Within DD-PBE0 on HSE06 geometries, W(Hf) in hafnium zirconate (HfZrO4) in Pc (polar orthorhombic phase, Hf and Zr in alternate (001) planes, charge +1, spin 1/2, about C1 symmetry, nucleus: W with 7 O at 1.93 to 2.21 Å, part of the defect and with the most spin) (remark: transition-metal guests' couplings missed their lab check; the orbital term is left out, and may be large; the isotropic part lacks core polarization) is found to have a dipolar hyperfine constant T(¹⁸³W) (A∥ = A_iso + 2T) of -33.9 MHz.